Calculated properties

B2GP-PLYP-D3(BJ)//ωB97X-D3(BJ) gives the loss of PH3 from AgCl(PH3) to give AgCl in the gas phase (remark: not checked against measurements) a bond dissociation energy at 0 K of 1.43 eV. ωB97M-V//ωB97X-D3(BJ) gives the gas-phase dissociation AlF3(OMe2) → AlF3 + Me2O (remark: not checked against measurements) a bond dissociation energy at 0 K of 1.52 eV. CCSD(T)//ωB97X-D3(BJ) gives O atom loss from gaseous TaO2 to form TaO (remark: not checked against measurements) a bond dissociation energy at 0 K of 6.65 eV. PBE0-D3(BJ)//ωB97X-D3(BJ) gives the gas-phase dissociation SiEt(NMe2) → SiEt + NMe2 (remark: not checked against measurements) a bond dissociation energy at 0 K of 3.84 eV. ωB97M-V//ωB97X-D3(BJ) predicts that the gas-phase dissociation Ni(CO)3(thf) → Ni(CO)3 + THF (thf: tetrahydrofuran) (remark: not checked against measurements) has a bond dissociation energy at 0 K of 0.37 eV. PBE0-D3(BJ)//ωB97X-D3(BJ) gives H atom loss from gaseous CH2FCN to form CHFCN (parent molecule: fluoroacetonitrile) (remark: not checked against measurements) a bond dissociation energy at 0 K of 3.69 eV. B2GP-PLYP-D3(BJ)//ωB97X-D3(BJ) predicts that F atom loss from gaseous InF(OH)2 to form In(OH)2 (remark: not checked against measurements) has a bond dissociation energy at 0 K of 4.54 eV. r2SCAN-D4//ωB97X-D3(BJ) predicts that the gas-phase dissociation ZrClBr → ZrCl + Br (remark: not checked against measurements; a ground state's spin is unsure) has a bond dissociation energy at 0 K of 4.65 eV.